thermal ALD of Ni2Al3 on Al-terminated Ni2Al3(10-11) from Ni(CH2CHCH2)Cp, then Al(N(CH3)2)3, then H2, doses: 10 Pa for 2 s then 100 Pa for 10 s then 100 Pa for 10 s, with 5 s purges | a mean-field microkinetic model on optB88-vdW//rev-vdW-DF2 (worse than guessing on published processes) (remark: this model missed its lab check; growth from the precursor alone may be false; the model has no sink for the precursor's carbon, so any that stays limits growth; no growth of Ni2Al3, with solid C favoured; that may be false, as this functional puts deposition too far uphill) | net growth per cycle (GPC) of Al at 300 °C: -0.0076 atoms/nm² | net growth per cycle (GPC) of Ni at 300 °C: 0.00 atoms/nm²
thermal ALD of CuAl2 on Al/Cu-terminated θ-CuAl2(101) from [Cu(Me-amd)]2, then Al(CH3)3, then H2, doses: 10 Pa for 2 s then 100 Pa for 10 s then 100 Pa for 10 s, with 5 s purges, Me-amd: N,N'-dimethylacetamidinate | a mean-field microkinetic model on r2SCAN+rVV10//rev-vdW-DF2 (worse than guessing on published processes) (remark: this model missed its lab check; growth from the precursor alone may be false; the precursor already loosens a ligand as it lands; the model has no sink for the precursor's carbon, so any that stays limits growth; saturation is unsure, as dense layers rebuild the surface; growth, off the film's composition, with solid AlN favoured; the co-reactant alone keeps depositing its own metal; the cycles swing, perhaps falsely, and their mean is taken) | net growth per cycle (GPC) of Al at 300 °C: 0.99 atoms/nm² | net growth per cycle (GPC) of Cu at 300 °C: 0.95 atoms/nm²
thermal-mode ALD of RuAl, step 1 RuH2(PF3)4, step 2 Al(CH3)3, on the RuAl(110) growth surface with both Al and Ru in the terminating layer, doses: 10 Pa for 2 s then 100 Pa for 10 s, with 5 s purges | a mean-field microkinetic model on r2SCAN+rVV10//rev-vdW-DF2 (worse than guessing on published processes) (remark: this model missed its lab check; growth from the precursor alone may be false; the slab's lower magnetic state isn't used; no growth of RuAl, with solid AlF3 favoured; that may be false, as this functional puts deposition too far uphill; the precursor alone deposits more if its residues can form a compound) | net growth per cycle (GPC) of Al at 200 °C: 0.00 atoms/nm² | net growth per cycle (GPC) of Ru at 200 °C: 0.074 atoms/nm²
thermal ALD of CuAl on Al/Cu-terminated η2-CuAl(001) (axes b < c < a) from Cu(hfac)(vtms), then AlI3, then H2, doses: 10 Pa for 2 s then 100 Pa for 10 s then 100 Pa for 10 s, with 5 s purges, hfac: hexafluoroacetylacetonate, vtms: vinyltrimethylsilane, SiC5H12 | a mean-field microkinetic model on r2SCAN+rVV10//rev-vdW-DF2 (worse than guessing on published processes) (remark: this model missed its lab check; the precursor already loosens a ligand as it lands; the model has no sink for the precursor's carbon, so any that stays limits growth; saturation is unsure, as dense layers rebuild the surface; no growth of CuAl, with solid Al2O3 favoured; that may be false, as this functional puts deposition too far uphill) | net growth per cycle (GPC) of Al at 100 °C: 0.00 atoms/nm² | net growth per cycle (GPC) of Cu at 100 °C: 0.00 atoms/nm² | net growth per cycle (GPC) of Al at 200 °C: 0.00 atoms/nm² | net growth per cycle (GPC) of Cu at 200 °C: 0.00 atoms/nm² | net growth per cycle (GPC) of Al at 300 °C: 0.00 atoms/nm² | net growth per cycle (GPC) of Cu at 300 °C: 0.0062 atoms/nm²
thermal ALD of ZrAl3 on Al-terminated D023-ZrAl3(110) from ZrCl4, then Al(CH3CH(CH2)CH3)3, doses: 10 Pa for 2 s then 100 Pa for 10 s, with 5 s purges | a mean-field microkinetic model on rev-vdW-DF2 (worse than guessing on published processes) (remark: this model missed its lab check; the cycles deposit an excess of the co-reactant's metal, off the film's composition; the co-reactant alone keeps depositing its own metal) | net growth per cycle (GPC) of Al at 200 °C: 59000 atoms/nm² | net growth per cycle (GPC) of Zr at 200 °C: 2.5 atoms/nm²
thermal ALD cycle NiCl2 → purge → Al(CH3)3 → purge for NiAl on the Al-terminated (100) surface of NiAl, doses: 10 Pa for 2 s then 100 Pa for 10 s, with 5 s purges | a mean-field microkinetic model on RPBE//rev-vdW-DF2 (worse than guessing on published processes) (remark: this model missed its lab check; growth may be false or begin too cold, as the functionals may put it too far downhill; growth from the precursor alone may be false; saturation is unsure, as dense layers rebuild the surface; self-limited growth, off the film's composition, with solid C favoured; not yet steady) | net growth per cycle (GPC) of Al at 100 °C: 0.00 atoms/nm² | net growth per cycle (GPC) of Ni at 100 °C: 0.52 atoms/nm²